{"formula": "monoclinic AgMgGaSe₃", "sg": "Cm", "case": "(010) surface plane", "xc": "r²SCAN+rVV10", "surface formation energy [J/m^2]": 0.5}